Computed values

MgNi2(PO4)2 [C2/c] by r²SCAN+U → hole effective mass along the b axis 12 m0, hole mass 5° off the a-axis 16 m0
ZrAu4Zn3 [R-3m] by r²SCAN → optical absorption per unit volume of a small spherical particle in water between 400 and 700 nm 18 μm²/μm³, optical absorption per unit volume of a small spherical particle in water between 700 and 1350 nm 4.2 μm²/μm³
Y3FeAg [P2_1/m] by r²SCAN → avg. Bader vol. (Y) 20.8 Å3, avg. Bader vol. (Fe) 26.9 Å3, avg. Bader vol. (Ag) 37.5 Å3
ScNi6As4 [P-6m2] by r²SCAN → bulk resistivity times mean free path along the axis where the product is largest 21.4 ×10⁻¹⁶ Ω m²
LiFe2P3O10 [P21/m] by r²SCAN+U → minimum phosphorus–oxygen bond distance d_min 1.50 Å, minimum lithium–oxygen bond distance d_min 2.00 Å, minimum iron–oxygen bond distance d_min 2.09 Å
Y2ZnTe [R-3m] by r²SCAN+rVV10 → dip position in the reflection spectrum 520 nm, reflectivity at the bottom of the spectral dip 30 %
PbPdNpSe3 [P2_1/m] by r²SCAN+rVV10 → N(E_F) 0.095 per eV per atom
Mg6Ag5Bi [Immm] by r²SCAN → real part of the relative permittivity at 633 nm -22, imaginary part of the dielectric function at 633 nm 20
HfCrGe [I4/mmm] by r²SCAN → average imaginary part of the interband relative permittivity (800–2500 nm) 28
ScHfFeCu [P4mm] by r²SCAN → magnitude of the Cu quadrupole coupling constant 11.1 MHz, highest pure quadrupole resonance frequency of copper 5.57 MHz
Rb3ScU2S6 [C2/m] by r²SCAN+rVV10 → N(E_F) 0.099 per eV per atom
ZrTaO4 [I4_1md] by r²SCAN → splitting between the top valence band and the next same-spin band 0.05 eV